r2SCAN run on GdGeSbO6 [P312] finished: V/N = 12.4 Å³/atom
r2SCAN+rVV10 run on rock-salt europium telluride finished: DOS(EF) = 0.20 per eV per atom
r2SCAN run on intermetallic ScPd14In [P4/mmm] finished: DOS(EF) = 0.96 per eV per atom
r2SCAN run on intermetallic Sr6ZnIn3 [P2_1/m] finished: nearest-neighbour Sr–Zn distance = 3.23 Å, nearest-neighbour Sr–In distance = 3.33 Å, NN In–In separation = 3.36 Å
r2SCAN+rVV10 run on La7P5S [Cmcm] finished: average QTAIM charge of La = 1.50 e, average QTAIM charge of P = -1.80 e, average QTAIM charge of S = -1.53 e
r2SCAN run on Ti2FeRu2Rh3B2 [Pbam] finished: average atomic basin volume of titanium from Bader analysis = 9.5 Å3, average atomic basin volume of iron from Bader analysis = 10.4 Å3, average atomic basin volume of ruthenium from Bader analysis = 16.5 Å3, average atomic basin volume of rhodium from Bader analysis = 16.0 Å3, average atomic basin volume of boron from Bader analysis = 7.1 Å3
GW (G0W0 from r2SCAN) run on Ba2TiSi2O8 [P4bm] finished: calculated Eg^dir = 7.14 eV, renormalisation factor Z at the valence-band maximum = 0.78, quasiparticle renormalization factor Z at the CBM = 0.76, calculated Eg (with SOC) = 7.07 eV, calculated min. direct gap (incl. SOC) = 7.13 eV
r2SCAN run on intermetallic Y2PdIn3 [Pmm2] finished: plasma frequency = 4.10 eV, √⟨v_F²⟩ = 5.35 ×10⁵ m/s, product of resistivity and mean free path = 17.3 ×10⁻¹⁶ Ω m², smallest principal plasma frequency = 2.98 eV, Drude plasma energy (maximum over directions) = 5.30 eV, best-axis ρλ = 11.2 ×10⁻¹⁶ Ω m²
r2SCAN+rVV10 run on rubidium indium plutonium iodide RbIn2PuI6 [R3] finished: magnitude of the spin contribution to the plutonium magnetic moment in the presence of SOC = 4.77 Bohr magnetons
r2SCAN run on scandium nickel iridium boride ScNi2IrB [P4/mmm] finished: average atomic basin volume of scandium from Bader analysis = 10.0 Å3, average atomic basin volume of nickel from Bader analysis = 12.9 Å3, average atomic basin volume of iridium from Bader analysis = 20.2 Å3, average atomic basin volume of boron from Bader analysis = 6.8 Å3
r2SCAN+rVV10 run on rubidium zinc antimonide RbZnSb [P-6m2] finished: V/N = 32.9 Å³/atom
r2SCAN shifted to the HSE06 gap run on aluminum tin fluoride AlSnF5 [Immm] finished: threshold energy for direct absorption of 1 per micrometer = 5.38 eV, calculated optical absorption onset relative to Eg = 0.42 eV, threshold energy for direct absorption of 10 per micrometer = 5.38 eV, 589 nm absorption coefficient due to k-conserving transitions = 0.00 per μm, ideal solar conversion efficiency of a 0.5 micron thick PV cell without phonon-assisted absorption = 0.0 %